DFT results

[GGA-PBEsol] orthorhombic V6Ni3Pt (Amm2), at 12 GPa: average volume per atom = 11.7 Å³/atom
[GGA-PBEsol] trigonal CaSn2S3 (P-3m1): frequency of the lowest Γ-point optical mode (negative values denote imaginary frequencies) = 58.41 cm^-1, threshold energy for strong absorption (10 per micrometer) = 1.780 eV, reflectance (589 nm) = 41.81 %, real part of the complex refractive index at 589 nm = 4.494, k (589 nm) = 0.839, real part of the complex refractive index at 193 nm = 1.073